When a hydroxyl's H at interstitial H (charge -1; with two electrons trapped on metals) in amorphous 3:1:1 indium-gallium-zinc oxide is calculated with r2SCAN (remark: such values missed their lab check, which had only other elements; a learned potential made the glass; most sites may ionize in a larger cell; some sites aren't minima in HSE06; most sites include a lasting rearrangement of the glass; most sites are probably less stable than at charge +1), the size of the quadrupole coupling C_Q of ²H (mean over 33 sites) is 0.240 MHz, the size of the quadrupole coupling C_Q of ²H (lowest of 33 sites) is 0.134 MHz, the size of the quadrupole coupling C_Q of ²H (highest of 33 sites) is 0.301 MHz, the scatter (1σ) of the size of the quadrupole coupling C_Q of ²H (over 33 sites) is 0.042 MHz, the size of the quadrupole coupling C_Q of ²H (mean over the 9 sites where its O is bonded to 2 In) is 0.259 MHz and the size of the quadrupole coupling C_Q of ²H (mean over the 10 sites where its O is bonded to 2 In and 1 Zn) is 0.242 MHz. When a complex of substitutional Ga on the Mg site and H in an interstitial position in cubic magnesium oxide (MgO) in Fm-3m, no. 225 (charge 0, atom: Ga with 1 H at 1.46 Å and 3 O at 1.93 Å, part of the defect) is calculated with r2SCAN, the Bader charge of Ga (ground state) is 1.62 e. When a complex of substitutional N on the O site and substitutional N on the O site in ferroelectric orthorhombic hafnium oxide (charge +1, spin 1/2, on the O site with 3 Hf at a mean 2.10 Å and the O site with 3 Hf at a mean 2.10 Å, about C1 symmetry, nucleus: Hf with 5 O at 2.03 to 2.19 Å and 2 N at 2.05 to 2.19 Å, 2.05 Å from the atom with the most spin) is calculated with PBEsol on HSE06 geometries (remark: the electron may be partly the host's own), the net spin on the atom (in its Voronoi cell) is 0.004 electrons. When gaseous Cr(CO)4(SMe2) (name: tetracarbonyl(dimethyl sulfide)chromium) is calculated with binary-encounter-Bethe (BEB) theory on Hartree-Fock orbitals with an ωB97M-V threshold (remark: not checked against measurements; its ionization threshold is unsure), the total electron-impact ionization cross section at 50 eV is 20.8 Å², the total electron-impact ionization cross section at 70 eV is 22.9 Å², the total electron-impact ionization cross section at 100 eV is 23.2 Å², the total electron-impact ionization cross section at 200 eV is 19.5 Å², the total electron-impact ionization cross section at 500 eV is 12.0 Å² and the total electron-impact ionization cross section at 1000 eV is 7.45 Å². We ran r2SCAN+rVV10 on rev-vdW-DF2 geometries on an ordered monolayer of the carboxylic acid C9H18O2 (R-COOH → RCOO* + H*, R = octyl, H* on a surface anion) on adsorbate-free GaN(10-10) (remark: not checked against measurements; a small difference, which magnifies errors) and found that its reaction energy per added molecule (on going from 2.43 to 3.04 per nm², negative if favourable) is -4.3 eV and its reaction energy per added molecule (on going from 3.04 to 4.06 per nm², negative if favourable) is -2.8 eV. When the gas-phase dissociative electron attachment e⁻ + WF6(thf) → WF6⁻ + THF (thf: tetrahydrofuran) is calculated with ωB97M-V//ωB97X-D3(BJ) (remark: not checked against measurements), the thermochemical threshold energy at 0 K is -2.92 eV. We ran r2SCAN on an O atom (bonded to 1 In, 2 Ga and 1 Zn; 2.48 Å from the defect) at an O vacancy (charge +2; the missing O was bonded to 1 Ga and 2 Zn; nearest metals Zn at 2.1 Å, Ga at 2.1 Å, Zn at 2.9 Å, In at 2.9 Å and Ga at 3.1 Å) in a-InGaZnO4 model prepared by cooling at 3 K/ps (remark: not checked against measurements; a learned potential made the glass; includes a lasting rearrangement of the glass; without the cell's charged background, about 0.2 eV higher per unit of positive charge; with the core hole its sign may differ) and found that its initial-state O 1s binding-energy shift (relative to its element's mean in the defect-free film) is 0.44 eV and its initial-state O 1s binding-energy shift (relative to the same atom without the defect) is 0.29 eV. When an unsupported (110) film with a thickness of 2.29 nm, made of cubic osmium monosilicide (OsSi) in Pm-3m, no. 221 (11 atomic layers) is calculated with r2SCAN (remark: not checked against measurements), the excess energy over the bulk crystal (0 K) is 0.129 eV/atom and the excess energy per nominal surface area (0 K) is 1.86 J/m². We ran r2SCAN on missing O atom with H added, near the boundary of amorphous ZrO2 on amorphous Al2O3 (1.8 Å into the amorphous ZrO2 from interface 1) (remark: one site in one model; the passivant doesn't stay bonded at the defect; its depth differs with its charge; the same calculation in HSE06 missed its lab check) and found that its transition level above valence band of amorphous ZrO2 (+3/+1) is 2.19 eV. We ran PBEsol on HSE06 geometries on a complex of substitutional Sc on the Si site and a native C interstitial in 4H-silicon carbide in P63mc, no. 186 (4H polytype, charge 0, spin 1/2, on the quasi-cubic site of Si, about Cs symmetry, nucleus: C with 1 C at 1.29 Å, 1 Si at 1.75 Å and 1 Sc at 2.18 Å, part of the defect, 1.29 Å from the atom with the most spin) and found that its isotropic ¹³C hyperfine coupling a is 23.1 MHz, its axial ¹³C hyperfine coupling b (A∥ = a + 2b) is 20.2 MHz and its net spin on the atom (in its Voronoi cell) is 0.217 electrons. We ran r2SCAN+rVV10 on SrO-terminated tetragonal SrTiO3(001), hydroxylated and reconstructed, with bridging OH (two Sr each) and lattice OH, and Br in place of 6.6 OH per nm² (1.21 nm² cell) (remark: a rebuilt layer, which a real surface needn't reach; from a provisional projection) and found that its mean ICOHP of the intact back bonds to O before the modification (surface Sr bonded to 3 Br of the added atoms) is -0.69 eV and its mean ICOHP of the intact back bonds to O after the modification (surface Sr bonded to 3 Br of the added atoms) is -0.72 eV. We ran PBEsol ΔSCF on r2SCAN+rVV10 geometries on an N atom (in C16H41HfN4; bonded to 2 C and Hf; N-C 1.45 to 1.46 Å, N-Hf 2.06 Å; one of 2 alike) of reacted Hf(NEt2)4 (turned into C16H41HfN4 (with H from the slab, on O)) on hydroxylated m-ZrO2(-111) slab with 4.5 bridge-bonded OH per nm² of surface (coverage 0.56 per nm²) (remark: its lab check passed, but had no case like this; other products may be lower) and found that its core-level N 1s binding energy (from the vacuum level of the adsorbate-free surface, calibrated to one measured line) is 402.07 eV. When the aqueous cleavage of the Si-Si bond of SiH2-SiH2 in the ring SiH2(SiH2)4 (a cluster model of amorphous silicon) by HF (3 further explicit waters, etchant at 1 mol/L, direct path with no adduct) is calculated with PBE0-D3(BJ)/SMD//B3LYP-D4 (remark: this method missed its lab check), the Gibbs energy of the reactant complex relative to the separated reactants (25 °C) is 28.8 kJ/mol, the Gibbs energy of the transition state relative to the separated reactants (Si-F forms, Si-Si breaks and 4 H transfers, 25 °C) is 108.0 kJ/mol and the Gibbs energy of the product complex relative to the separated reactants (25 °C) is -29.9 kJ/mol. We ran HSE06 ΔSCF on r2SCAN+rVV10 geometries on an F atom (bonded to W; accepting 2 H bonds from O) of intact adsorbed WF6 on β-Si3N4 (0001) facet functionalized with OH at 6.0/nm² and NH at 6.0/nm² (coverage 0.67 per nm²) (remark: its lab check passed, but had no case like this; the surface is metastable, as it has a lower form; a bond of the surface opens) and found that its core-level F 1s binding energy (from the vacuum level of the adsorbate-free surface, calibrated to one measured line) is 690.28 eV. When OH adsorbate on Rh(211) predosed with 1.7 hfac per square nanometre (1.78 nm² cell, hfac: hexafluoroacetylacetonate) is calculated with rev-vdW-DF2 (remark: this method missed its lab check on clean surfaces; the layer has a lower arrangement that the search missed; the search may have missed a lower arrangement of the layer), the formation energy (against H2O(g) and H2(g)) is -0.60 eV. When the reaction Si-O + HBr → Si-Br + H-O of one molecule with one Si-O bond in amorphous SiOC (9 at.% C, no H, modeled as Si42C10O64) (mean over 3 typical bonds) is calculated with r2SCAN+rVV10 (remark: barely checked against measurements; the glass is a bond-switching model; probably about 0.2 eV too low, to judge by coupled cluster on molecules; at some sites the attacked bond doesn't fully break), the transition-state energy (relative to the free gas and the empty glass) is 1.87 eV and the activation barrier (from the molecule's lowest state beside the bond) is 2.31 eV. We ran LAK ΔSCF on r2SCAN geometries on a Zn atom (neighbours O at 1.94, 1.99, 2.01 and 2.05 Å; nearest metal Zn at 2.72 Å) in amorphous In-Ga-Zn oxide (In:Ga:Zn = 5:1:6) (defect-free, quenched sample 6) (remark: not checked against measurements; a learned potential made the glass) and found that its core-level Zn 2p binding-energy shift (relative to its element's mean in the defect-free film) is 0.12 eV. When an ordered monolayer of the carboxylic acid C7H5F9O2 (R-COOH → RCOO* + ½ H2, R = 1H,1H,2H,2H-perfluorohexyl) on adsorbate-free TiN(100) is calculated with BEEF-vdW on rev-vdW-DF2 geometries (remark: this kind of calculation missed its lab check), the packing density with the lowest energy per molecule (out of 2.8, 3.2 and 3.74) is 3.74 molecules/nm². When the reaction Ni(CH2CHCH2)(Cp)* → Ni(CH2CHCH2)* + (Cp)* on Ni/Si-terminated NiSi(111) precovered with 7.8 Ni per nm² (1.16 nm² cell) is calculated with RPBE//rev-vdW-DF2 (remark: only an estimate, as no saddle converged), the energy of the transition state relative to the gas-phase reactant is -1.49 eV. We ran RPBE on cubic iron monoaluminide (FeAl) in Pm-3m, no. 221 (in tension along [110], other stresses relaxed) (remark: past the first instability in r2SCAN) and found that its true tensile stress (at 22.5% tensile strain) is 32.6 GPa, its true tensile stress (at 25% tensile strain) is 33.1 GPa, its true tensile stress (at 27.5% tensile strain) is 33.2 GPa, its true tensile stress (at 30% tensile strain) is 32.9 GPa and its true tensile stress (at 32.5% tensile strain) is 32.3 GPa. We ran r2SCAN+rVV10 on the reaction Zr-O-H* + Sn(NMe2)4 → Zr-O-Sn(NMe2)3* + HNMe2 (next cycle's ligand exchange; following O-H* + ZrCl4 → O-ZrCl3* + HCl and then O-ZrCl3* + H2O → O-ZrCl2(OH)* + HCl and then O-ZrCl2(OH)* + H2O → O-ZrCl(OH)2* + HCl and then O-ZrCl(OH)2* + H2O → O-Zr(OH)3* + HCl; the grafted Zr is bonded to one O and one OH of the surface) on α-cristobalite SiO2(101) with a single-silanol surface concentration of 4.9 × 10¹⁴ cm⁻² (1.63 nm² cell) and found that its highest occupied level of the slab (after the step, with any gaseous product gone, relative to vacuum) is -4.51 eV, its lowest unoccupied level of the slab (after the step, with any gaseous product gone, relative to vacuum) is -1.72 eV and its change in the cell's outward dipole (after the step, with any gaseous product gone, from the surface before the step) is 0.32 e Å. We ran HSE06 ΔSCF on r2SCAN geometries on a complex of B on a lattice site and Mg on a lattice site in cubic diamond (carbon) (charge -1, atom: Mg with 12 C at 1.86 to 2.58 Å and 1 B at 1.90 Å, part of the defect) (remark: such values missed their lab check, which had only other elements; one k-point can split like atoms by about 0.3 eV; the frozen core may make Mg's shifts 10 to 20% too large) and found that its core-level Mg 2p binding-energy shift (relative to Mg on C's site at charge -2) is 2.58 eV. When the reaction SiH2Cl* → SiH2* + Cl* (decomposition of an adsorbed fragment; the group's Cl moves to a surface Ge atom that is three or more bonds from its site, and its Si atom bonds to a surface Ge atom that is two bonds from its site) at the two atoms of one dimer (Ge-SiH2Cl and Ge-Cl) on otherwise bare Ge(001)-(2×1) strained −1.5% in plane (2.48 nm² cell) is calculated with r2SCAN+rVV10 (remark: a state with two lone dangling bonds may have a lower, spin-polarized form; the reference surface relaxed to a lower form), the zero-point correction to the reaction energy is -0.01 eV. When Ir in place of one Ru atom 2.1 Å below the Ru(0001) surface is calculated with rev-vdW-DF2 (remark: this method missed its lab check on pure metals), the substitution energy (Ir taken from solid Ir, Ru returned to solid Ru) is -0.06 eV and the segregation energy (from the like site 4.2 Å deep, negative if this site is favored) is 0.17 eV.